{"formula": "amorphous In-Ga-O with In:Ga = 1:2", "case": "Ga atom (bonded to 5 O; 3.29 Å from the defect) at interstitial H (charge -1; as H on metal; nearest metals Ga at 1.7 Å, In at 1.9 Å, Ga at 3.0 Å, Ga at 3.3 Å and In at 3.3 Å)", "xc": "HSE06 on r2SCAN geometries", "remark": "such values missed their lab check; a learned potential made the glass; usually not the lowest form at this charge", "quadrupole interaction constant C_Q of the ⁷¹Ga nucleus [MHz]": 19.8}
{"formula": "amorphous Ga-Zn-O with Ga:Zn = 5:1", "case": "Ga atom (bonded to 4 O; to 5 O without the defect; 3.87 Å from the defect) at an O vacancy holding one H (charge -1; as H on metal; the missing O was bonded to 3 Ga; nearest metals Ga at 1.9 Å, Ga at 2.0 Å, Ga at 2.5 Å, Ga at 2.9 Å and Zn at 3.0 Å)", "xc": "LAK on r2SCAN geometries", "remark": "such values missed their lab check; a learned potential made the glass; metals trap two of the electrons; includes a lasting rearrangement of the glass", "quadrupole interaction constant C_Q of the ⁷¹Ga nucleus [MHz]": 22.7}
{"formula": "amorphous Ga-Zn-O with Ga:Zn = 1:1", "case": "Ga atom (bonded to 4 O; 2.85 Å from the defect) at an O vacancy holding one H (charge +1; as H on metal; the missing O was bonded to 2 Ga and 1 Zn; nearest metals Ga at 1.8 Å, Zn at 2.1 Å, Ga at 2.8 Å, Zn at 2.9 Å and Ga at 3.2 Å)", "xc": "r2SCAN", "remark": "such values missed their lab check; a learned potential made the glass; the sign means little, as η is near 1", "quadrupole interaction constant C_Q of the ⁷¹Ga nucleus [MHz]": -25.3, "EFG asymmetry parameter η": 0.98}
{"formula": "amorphous In-Ga-O with In:Ga = 1:5", "case": "Ga atom (bonded to 4 O; 3.25 Å from the defect) at an O vacancy holding one H (charge -1; as H on metal; the missing O was bonded to 1 In and 2 Ga; nearest metals Ga at 1.7 Å, In at 1.8 Å, Ga at 2.2 Å, Ga at 3.2 Å and Ga at 3.3 Å)", "xc": "HSE06 on r2SCAN geometries", "remark": "such values missed their lab check; a learned potential made the glass; metals trap two of the electrons, and in HSE06 such forms are almost never as stable as charge +1", "quadrupole interaction constant C_Q of the ⁷¹Ga nucleus [MHz]": 12.0}